Crystal  Case  Theory  Remark  Result
pristine p(2×2)-reconstructed Si(100) with buckled dimers  surface Si atom (bonded to 3 Si, and to Pt of the adsorbate; 0.3 Å below the adsorbate-free surface's top heavy atom) beside reacted Pt(MeCp)Me3 (split into C8H13Pt (on Si) and CH3 (on Si)), coverage 0.85 per nm²  HSE06 ΔSCF on r2SCAN+rVV10 geometries  its lab check passed, but had no case like this; other products may be lower  BE(Si 2p3/2) relative to E_vac of the surface prior to adsorption (single-line experimental calibration) 104.95 eV; Si 2p3/2 binding energy shift relative to the substrate peak 0.66 eV
non-crystalline SiO2 carrying 4.1 OH per nm² of surface  surface Si atom (bonded to 3 O, and to O of the adsorbate; 1.2 Å below the adsorbate-free surface's top heavy atom) beside reacted MeCHO (inserted into a surface Si-O bond), coverage 0.69 per nm²  r2SCAN ΔSCF on r2SCAN+rVV10 geometries  its lab check passed, but had no case like this; one small patch, and a learned potential made the glass; the surface is metastable, as it has a lower form; other products may be lower  BE(Si 2p3/2) relative to E_vac of the surface prior to adsorption (single-line experimental calibration) 108.76 eV; Si 2p3/2 binding energy shift relative to the substrate peak -0.10 eV; Si 2p3/2 initial-state shift vs. the substrate line -0.31 eV; core-hole screening contribution to the Si 2p3/2 BE shift relative to the substrate signal 0.21 eV
bare Pnma-NiSi(010) (shortest cell edge along b)  surface Si atom (bonded to 4 Ni and Si, and to Si of the adsorbate; 0.1 Å above the adsorbate-free surface's top heavy atom) beside reacted Si2Cl6 (split into Cl4Si2 (on Ni and Si) and 2 × Cl (on Si)), coverage 0.89 per nm²  RPBE ΔSCF on r2SCAN+rVV10 geometries  its lab check passed, but had no case like this; the thin slab distorts; the surface is metastable, as it has a lower form; other products may be lower  Si 2p3/2 binding energy (referenced to the Fermi level, calibrated to one measured line) 99.10 eV; Si 2p3/2 binding energy shift relative to the substrate peak -0.58 eV